Simulation summary

rev-vdW-DF2 gives the band of the C-H stretch of CH bonded to two C and Ru (5 modes per cell) at the reacting site before the step O-Ru(C5H5)* + HCOOH → O-Ru(O2CH)* + CpH (earlier: RuCp2 binds at O-H and loses Cp as CpH) on alpha-cristobalite SiO<sub>2</sub> (101) surface carrying 4.9 × 10¹⁴ single silanols/cm² (computational cell 1.6 nm² in area) (remark: not checked against measurements) a surface-normal component of the infrared intensity per cell of 3.0 km/mol.